DFT results

According to RPBE, the ZrZn2Ge2 (010) surface in Cmcm, no. 63 (slab: large) has a H adsorption energy (RPBE) of 0.09 eV.
According to r²SCAN, HfFeAl in Cmcm has a B_0 of 130 GPa.
At the r2SCAN+rVV10 level, InNbO4 in P2/c, no. 13 shows a B_0 of 185 GPa. Experiment gives it a bulk modulus of 179 GPa (wolframite).
At the r2SCAN+rVV10 level, Ag2CdGeTeSe3 in P1 shows a density of 5.89 g/cm^3, an energy above the lowest-energy combination of other phases of 28 meV atom⁻¹ and a cohesive energy of the solid of 3.08 eV per atom.
According to r²SCAN, BaCdO2 in P3121, no. 152 has a magnetization M of 0.0 Bohr magnetons per atom.
According to r2SCAN+rVV10, NiHfBr6 in P-31c has a density of 5.28 g/cm^3, an energy above the lowest-energy combination of other phases of 1 meV atom⁻¹ and a cohesive energy of the solid of 3.80 eV per atom.
According to r²SCAN, Fe3In in Pm-3m, no. 221 has a shear modulus μ of 36 GPa and a Young's modulus of 98 GPa.
According to r2SCAN+U, a Se interstitial (Se_i) in Na2SrMnV2O8 in P21/c, no. 14 has a binding energy of an extra selenium atom to the host lattice of -2.69 eV, a volume change on inserting one Se atom of 33.3 Å^3 and a change in total cell magnetisation on addition of one selenium atom of 0.00 μ_B.